SnSi3O8 [P3] by r²SCAN-L (remark: doubtful: the cell and its end members may not have kept one structure) -> mixing enthalpy with respect to P6322 SiO₂ and P6322 SnO₂ 10.33 meV atom⁻¹
ordered Sn₀.₇₅Si₀.₂₅O₂ [P3] by DFT-HSE06 (remark: doubtful: the cell and its end members may not have kept one structure) -> mixing enthalpy with respect to P6322 SiO₂ and P6322 SnO₂ 11.32 meV atom⁻¹
ordered Sn₀.₅Si₀.₅O₂ [P6₃] by DFT-HSE06 (remark: doubtful: the cell and its end members may not have kept one structure) -> mixing enthalpy with respect to P6322 SiO₂ and P6322 SnO₂ 6.912 meV atom⁻¹